formula; system; theory; remark; result
gas-phase reaction AlCl2(NEt2) → AlCl2(NHEt) + C2H4; -; ωB97M(2)//PBE0-D3(BJ); not checked against measurements; ΔH_298K for the reaction 74.6 kJ mol⁻¹
insertion reaction RhCl3 + SiH2 → Rh(SiH2Cl)Cl2 in the gas phase; -; PBE0-D3(BJ)//ωB97X-D3(BJ); "the same calculation in ωB97M-V missed its lab check on transition metals' reaction enthalpies; a ground state's spin is unsure"; 298 K reaction enthalpy -427.0 kJ mol⁻¹
the gas-phase oxidative addition Rh(C2H4)Cp + HCl → RhH(C2H4)CpCl; -; PBE0-D3(BJ)//ωB97X-D3(BJ); the same calculation in ωB97M-V missed its lab check on transition metals' reaction enthalpies; 298 K reaction enthalpy -132.0 kJ mol⁻¹
gas-phase reaction Zn(iBu)2 → ZnH(iBu) + Me2C=CH2; -; r²SCAN-D4//PBE0-D3(BJ); not checked against measurements; ΔH_298K for the reaction 91.3 kJ mol⁻¹
gas-phase protolysis Cu(Me-amd) + N2H4 → Cu(NH2NH) + HMe-amd; HMe-amd: N,N'-dimethylacetamidine, Me-amd: N,N'-dimethylacetamidinate; PW6B95-D3(BJ)//ωB97X-D3(BJ); the same calculation in ωB97M-V missed its lab check on transition metals' reaction enthalpies; 298 K reaction enthalpy 65.0 kJ mol⁻¹
the gas-phase reaction C6H6 → cyclo[CCHCHCHCHCH] + H; -; r²SCAN-D4//PBE0-D3(BJ); -; ΔH_298K of reaction 448.1 kJ mol⁻¹
gas-phase reaction MoO2HF → MoO2 + HF; -; ωB97M-V//PBE0-D3(BJ); not checked against measurements; "ΔH_298K for the reaction 302.7 kJ mol⁻¹; free energy change ΔG for the reaction at 298 K, 1 bar 259 kJ mol⁻¹; free energy change ΔG for the reaction at 500 K, 1 bar 229 kJ mol⁻¹; free energy change ΔG for the reaction at 700 K, 1 bar 200 kJ mol⁻¹"
gas-phase reaction BH3 → BH2 + H; -; CCSD(T)//PBE0-D3(BJ); not checked against measurements; ΔH_298K of reaction 438.9 kJ mol⁻¹
gas-phase reaction ZnH(SiMe3) → Zn + SiHMe3; -; r²SCAN-D4//PBE0-D3(BJ); not checked against measurements; ΔH_298K for the reaction -4.0 kJ mol⁻¹
the gas-phase protolysis TiF4 + (CH3)3CNH2 → Ti((CH3)3CNH)F3 + HF; -; PW6B95-D3(BJ)//ωB97X-D3(BJ); the same calculation in ωB97M-V missed its lab check on transition metals' reaction enthalpies; 298 K reaction enthalpy 70.6 kJ mol⁻¹
gas-phase reaction W(OMe)6 + H2O → W(OH)(OMe)5 + MeOH; -; r²SCAN-D4//PBE0-D3(BJ); not checked against measurements; ΔH_298K for the reaction 14.4 kJ mol⁻¹
gas-phase ligand exchange between YCl3 and Al(CH3)3 to form Y(CH3)Cl2 and Al(CH3)2Cl; -; r²SCAN-D4//ωB97X-D3(BJ); not checked against measurements; 298 K reaction enthalpy 64.4 kJ mol⁻¹
gas-phase reaction CH3 → CH2 + H; -; rev-vdW-DF2//PBE0-D3(BJ); -; ΔH_298K of reaction 464.7 kJ mol⁻¹
gas-phase reaction SnMe3(OEt) → SnMe3(OH) + C2H4; -; ωB97M(2)//PBE0-D3(BJ); not checked against measurements; ΔH_298K for the reaction 56.3 kJ mol⁻¹
gas-phase protolysis CoCp2 + N2H4 → Co(NH2NH)Cp + CpH; -; ωB97M-V//ωB97X-D3(BJ); this method missed its lab check on transition metals' reaction enthalpies; "298 K reaction enthalpy 97.4 kJ mol⁻¹; reaction Gibbs energy Δ_rG at 100 °C and 1 bar 89.0 kJ mol⁻¹; reaction Gibbs energy Δ_rG at 200 °C and 1 bar 86.5 kJ mol⁻¹; reaction Gibbs energy Δ_rG at 300 °C and 1 bar 84.1 kJ mol⁻¹; reaction Gibbs energy Δ_rG at 400 °C and 1 bar 81.6 kJ mol⁻¹"
gas-phase abstraction Al(N(CH3)2)3 + OH → Al(CH3NCH2)(N(CH3)2)2 + H2O; -; PBE0-D3(BJ)//ωB97X-D3(BJ); -; 298 K reaction enthalpy -113.8 kJ mol⁻¹